r²SCAN with spin-orbit coupling gives CdIn2Te3 (space group P3m1) a single-axis share of the spin texture at the conduction band minimum in r²SCAN of 50 %, a r2SCAN spin splitting at the conduction band minimum of 22 meV, a fraction of the valence-band-edge spin texture along a single axis (r2SCAN) of 50 %, a VBM spin splitting (r2SCAN) of 5 meV and a r²SCAN conduction-band-edge Rashba constant of 0.92 eV Å. DFT (r2SCAN) gives delafossite CuInO2 (space group R-3m) an electron effective mass of 0.51 m_0. r²SCAN with spin-orbit coupling gives LiSbO3 (space group R3c) an energy gap from the r2SCAN meta-GGA with spin-orbit interaction of 2.88 eV. the Bethe-Salpeter equation (on r²SCAN's bands, from G0W0's gap) predicts that Cd2Ta(BO3)3 (space group C2/c) (gap: G0W0) has a computed first bright exciton energy (based on the G0W0 gap) of 4.69 eV.